Calculated properties

| Formula | Space group | System | Theory | Remark | Result |
|---|---|---|---|---|---|
| Be-doped wurtzite ZnO with Be on 50% of cation sites | - | 0 GPa, Zn$_{24}$Be$_{24}$O$_{48}$ quasirandom supercell, single configuration, one polar domain | r²SCAN+rVV10 | not checked against measurements | piezoelectric coefficient e$_{31}$ -0.49 C/m2; piezoelectric coefficient e$_{15}$ -0.31 C/m2; e$_{31}$,f -0.79 C/m2 |
| cluster of 6 W atoms on Si(111) with each top Si atom bonded to one CH$_{3}$ | - | lowest-energy geometry found, no chemical reaction with the support | GGA-PBEsol | the same calculation in r2SCAN+rVV10 missed its lab check | energy per metal atom referenced to the bulk phase of the metal 3.73 eV; binding energy per atom relative to free atoms (positive = bound) 5.42 eV |
| gas-phase dissociative electron attachment e⁻ + PCl2(NEtMe) → PCl(NEtMe)⁻ + Cl | - | - | PBE0-D3(BJ)//ωB97X-D3(BJ) | not checked against measurements | thermochemical onset at 0 K 2.35 eV |
| gas-phase ion-pair formation e⁻ + Pt(CO)2(NCMe) → Pt(CO)2⁻ + MeCN⁺ + e⁻ | - | NCMe: acetonitrile | PBE0-D3(BJ)//ωB97X-D3(BJ) | not checked against measurements | thermochemical onset at 0 K 11.17 eV |
| IGZO (InGaZnO$_{4}$) | P2/m, monoclinic | Si$_{\mathrm{Ga}}$–V$_{\mathrm{O}}$ center, Ga and Zn ordered in rows, charge +1, on the O site with 2 Ga at 1.88 to 2.15 Å and 2 Zn at 1.97 Å, atom: O with 1 Si at 1.63 Å and 2 Zn at 2.05 to 2.06 Å, 1.6 Å from the defect | HSE06 ΔSCF on r²SCAN geometries | such values missed their lab check | O 1s core-level shift relative to the same site in the perfect crystal 0.99 eV; O 1s BE shift referenced to the mean over O sites in the pristine host 1.05 eV |
| dried a-SiO$_{2}$ substrate with strained Si exposed at the surface and free OH at 1.4 groups/nm² | - | reaction [C4H9S]* + MoCl5 → Cl* + [C4H9S]MoCl4 at a full inhibitor layer of butanethiol (bound by BuSH → C4H9S* + H*; 0.7 per nm²), 1.45 nm² supercell | r²SCAN+rVV10 | an unconfirmed saddle; one patch of a glass that a learned potential made; the slab has a lower form | transition-state Mo–S distance (reacting atoms) 2.36 Å; transition-state Cl–Si distance (reacting atoms) 2.21 Å; transition-state Mo–Cl distance (reacting atoms) 2.81 Å; transition-state S–Si distance (reacting atoms) 2.85 Å |
| IrF$_{6}$(g) + 8 Al(CH$_{3}$)$_{2}$Cl(g) → IrAl(s) + 4 Al(CH$_{3}$)Cl$_{2}$(g) + 3 Al(CH$_{3}$)F$_{2}$(g) + 9 CH$_{3}$(g) | - | - | ωB97M(2) with measured sublimation enthalpies and rev-vdW-DF2's formation energy of the solid | the same calculation in ωB97M-V missed its lab check | enthalpy change of the reaction at 298 K -0.65 eV |
| hcp Ru(0001) / 7 atomic planes of N-terminated rock-salt TiN(111) / CsCl-type RuAl(110) junction | - | stack listed bottom to top, 12:10:6 surface unit cells, maximum strain 3.8%, twist between close-packed rows of successive crystals 27° then 21° | RPBE | the same calculation in r2SCAN missed its lab check; an idealized interface | ideal work of adhesion between the TiN layer and the ruthenium below it 1.93 J m-2; work of adhesion of the top RuAl on TiN 2.00 J m-2 |